We ran hybrid DFT (HSE06) on monoclinic CsTlCu2Ti2Se6 (space group Pm) and found that its median energy of the optical transitions is 3.897 eV.
When a Pd-for-Au substitution (site 4 of 4) in triclinic calcium gold silicide (Ca3Au8Si3) (space group P-1) (1 in every 16 substituted) is calculated with hybrid DFT (HSE06), the density of states within about 0.4 eV of the Fermi level is 0.306 states/eV per atom.
When η-TiNi3 is calculated with DFT (LDA), the density of states within about 0.4 eV of the Fermi level is 0.307 states/eV per atom.
When a neutral missing Sr atom in tetragonal Sr3Ir4Sn4 intermetallic (space group I-42m) (33-atom cell, chemical potentials of the pure elements) is calculated with MACE-MPA-0 (machine-learned potential), the defect formation energy is 1.97 eV.
We ran hybrid DFT (HSE06) on neutral antisite In on the Sb sublattice (site 1 of 2) in tetragonal In4Sb3Se (space group I-42m) (32-atom cell, chemical potentials of the pure elements) (remark: doubtful: it includes the strain energy of another functional's geometry) and found that its defect formation energy is -0.42 eV.
When a Li-for-Mg substitution (site 2 of 4) in orthorhombic Mg6CuGa intermetallic (space group Amm2) (1 in every 24 substituted) is calculated with DFT (r2SCAN), the substitution energy is -0.30 eV.
We ran hybrid DFT (HSE06) on the (110) facet of tetragonal MnFe2CoNi2 intermetallic (space group P4mm) (film thickness 5.2 Å) and found that its net moment is 2.26 μB/atom.
When trigonal PdAuAgSn2 intermetallic (space group P3m1) is calculated with HISS, the calculated band gap is 0.00 eV.